First-principles data

CaPdCl5 (C2/c, No. 15) | SevenNet-0 (machine-learned potential) | ΔHf -1.33 eV/atom
Sn2S3Te (C2/m, No. 12) | rVV10 | ΔHf -0.35 eV/atom
Sn3Mg3S5Te (P3m1) | DFT-r2SCAN (remark: without LO-TO splitting) | highest-frequency Γ mode without LO–TO splitting 372 1/cm
SrNbNO2 (I4cm) | HSE06+BSE | refractive index at 589 nm including excitonic effects 2.382
Pt2Pd3 (I4/mmm), +1.5% biaxial strain in the (110) plane, other dimensions held | EAM (force field) (remark: without LO-TO splitting) | highest-frequency Γ mode without LO–TO splitting 178 1/cm
In5AlAs3Bi3 (P3m1, No. 156), uniaxially strained by -3% along [11-20] | N12 (remark: without LO-TO splitting) | highest-frequency Γ mode without LO–TO splitting 338 1/cm
Zr4CuZn (P4/mmm, No. 123) | r2SCAN+SOC | volume 19.8 Å³ per atom
Nb3Te (Pm-3n, No. 223) | HSEsol | calculated band gap 0.00 eV; vs expt.: band gap = 0 eV (A15, a metal, no gap)
MgCd2CuO4 (R3m, No. 160) | DFT-PBEsol | volume 13.7 Å³ per atom
Ta2MnRu (Fm-3m, No. 225) | DFT-PBEsol | minimum optical phonon frequency ω_min at the Γ point (imaginary modes negative) 149.3 1/cm
V2CGe MAX phase, at p = 6 GPa | WC | volume 11.3 Å³ per atom
Ca4AlAs (P4/mmm, No. 123) | PET-OMat-S (machine-learned potential) | ΔHf -0.51 eV/atom
Ti3WCN (Imm2) | DFT (LDA) | density of states within about 0.2 eV of the Fermi energy 0.454 states/eV per atom
Sc3As2 (R-3m, No. 166) | DFT-HSE06 | density of states within about 0.2 eV of the Fermi energy 0.605 states/eV per atom
BiAlO3 (P4mm), at 5 GPa | DFT-HSE06 | volume change -9.092 %
SrAl2O4 (Ama2, No. 40) | DFT-HSE06 (remark: doubtful) | reciprocal of the direction-averaged inverse hole effective mass 1.893 m_e
Mg2STe (P3m1, No. 156) | DFT-PBEsol | volume 27.5 Å³ per atom
Ca2AuZn6 (P-3m1, No. 164) | SOGGA | volume 17.8 Å³ per atom
L12 MnPt3 (Pm-3m), +2% biaxial strain in the (111) plane, other dimensions held | SCAN | magnetic moment per atom 1.16 μB per atom; vs expt.: unstrained MnPt3 (Cu3Au type, Pm-3m): saturation moment per atom = 1.03 μB (77 K)
RuRhAl (Cmcm, No. 63), fixed RuCoAl cell | r2SCAN+rVV10 | calculated band gap 0.00 eV
Ni2Ga2Sn (P-3m1, No. 164), ε_biax = -1.5% in the (0001) plane | DFT-r2SCAN (remark: doubtful) | strain energy 4.738 meV per atom
antifluorite Na2S | HSEsol | calculated smallest valence-to-conduction band gap at the same k-point 3.435 eV
HfTiGe2C4 (P3m1) | DFT-PBEsol (remark: doubtful) | reciprocal of the direction-averaged inverse hole effective mass 1.424 m_e
Hg2Br3I (Cm, No. 8), at p = 1 GPa | SevenNet-l3i5+D3(BJ) (machine-learned potential) (remark: without LO-TO splitting) | highest-frequency Γ mode without LO–TO splitting 207 1/cm